DFT results

When the cubic MgCuSn(110) surface (F-43m) (terminated by MgCuSn over MgCuSn) is calculated with r2SCAN, the Δz of surface Mg (positive away from the slab center) is -0.04 Å, the Δz of surface Cu (positive away from the slab center) is -0.09 Å and the Δz of surface Sn (positive away from the slab center) is 0.04 Å.

When the (001) surface of beta-ZnP2 (P21/c) (ending in P over P and ZnP) is calculated with r2SCAN, the Δz of surface P (positive away from the slab center) is -0.18 Å.

When the orthorhombic RbLaF$_{4}$(100) surface (Pnma) (terminated by a half layer of F over F) is calculated with r2SCAN, the Δz of surface F (positive away from the slab center) is -0.26 Å.

When the monoclinic K$_{2}$Zn$_{3}$(SeO$_{3}$)$_{4}$(100) surface (C2/c) (terminated by K over Se) is calculated with r2SCAN, the Δz of surface K (positive away from the slab center) is -0.41 Å.

When the (101) surface of Co4Ni (I4/m) (ending in Co over Co and Ni) is calculated with r2SCAN, the Δz of surface Co (positive away from the slab center) is -0.17 Å.

When the orthorhombic inverse perovskite Ca$_{3}$GeO(001) surface (Pnma) (terminated by 2 Ca over Ca) is calculated with r2SCAN (remark: The ionisation energy lies outside the usual range, so it may be wrong), the Δz of surface Ca (positive away from the slab center) is -0.35 Å.

When the (001) surface of KSn2Cl5 (I4/mcm) (ending in half a plane of K over 2 Cl) is calculated with r²SCAN+rVV10, the Δz of surface K (positive away from the slab center) is -0.41 Å.

When the triclinic Sb$_{2}$S$_{6}$O$_{21}$(012) surface (P-1) (terminated by O (out of SbSO) over SO (out of SO$_{4}$), 2 O, Sb (out of SbO), a half layer of O, O (out of SbO), SO, S, 3 O (out of SO$_{4}$), O, 3 O, O, S$_{2}$O$_{6}$, SbS (out of SbSO) and SbSO) is calculated with r²SCAN+rVV10, the Δz of surface O (positive away from the slab center) is 0.02 Å.